Within r²SCAN+rVV10, PtF4 (100) covered by AlF3 (0001) is found to have a work of separation (WoS) of 1.71 J/m², a shortest interatomic distance across the interface of 1.92 Å and an interface dipole of 0.423 eV. Within r²SCAN+rVV10, TiN (001) on ZrSiO4 (100) is found to have an interface distance d_int of 2.06 Å. Within HSE06 + spin-orbit coupling, the In0.5625Al0.4375As/In0.0625Al0.9375As heterojunction grown on In0.55Ga0.45As(001) is found to have an E_c(second layer) - E_c(first layer) of 0.241 eV, an E_v(first layer) - E_v(second layer) of 0.119 eV, a calculated bandgap of the first layer of 1.29 eV and a calculated bandgap of the second layer of 1.65 eV. Within r²SCAN+rVV10, P63/mmc WS2(0001) on F-43m AlP(110) is found to have a work of separation (WoS) of 0.258 J/m², a shortest interatomic distance across the interface of 3.41 Å and an interface dipole of -0.0313 eV. the MgBr2 (0001)/ZrCl2 (0001) interface, fit 2 was studied in r²SCAN+rVV10 with HSE06 band edges, where its E_v(film) - E_v(substrate) equals -3.48 eV and its E_c(film) - E_c(substrate) equals 0.612 eV. the Al (100)/1L-MoTe2 junction was studied in r²SCAN+rVV10 with HSE06 band edges (remark: this method failed a lab check: a barrier's change between two contacts, against spectra), where its E_c − E_F at the interface equals 0.667 eV and its E_F − E_v at the interface equals 0.709 eV. monoclinic ZrO2 (111) covered by Al (100) was studied in r²SCAN+rVV10, where its shortest interatomic distance across the interface equals 1.81 Å and its interface dipole equals 0.989 eV. Bi2TeO6 (010) covered by Bi2MoO6 (100), fit 2 was studied in r²SCAN+rVV10, where its work of separation (WoS) equals 1.87 J/m², its shortest interatomic distance across the interface equals 1.93 Å and its interface dipole equals -0.0273 eV. Within r²SCAN+rVV10 with HSE06 band edges, the Pt (110)/rhombohedral LaAlO3 (10-14) interface, fit 2 (remark: this method failed a lab check: a barrier's change between two metals on one substrate) is found to have an E_c − E_F at the interface of 2.46 eV and an E_F − E_v at the interface of 2.79 eV. Within r²SCAN+rVV10, La13P12Br3 (I4/m, #87) is found to have a density of 4.76 g/cm^3 and an atomization energy per atom of 5.39 eV atom⁻¹. the CaMoO4 (001)/CuBS2 (101) interface was studied in r²SCAN+rVV10 with HSE06 band edges, where its E_v(film) - E_v(substrate) equals -3.24 eV and its E_c(film) - E_c(substrate) equals -1.15 eV. Within DFT (r2SCAN), ThMnGeO (P4/nmm) is found to have a maximum local magnetic moment of 3.75 Bohr magnetons, a magnetization of 0.00 T, an unsigned degree of spin polarisation at E_F of 0.00 % and an energy advantage of parallel spin alignment over the best alternative arrangement of -294 meV per magnetic atom.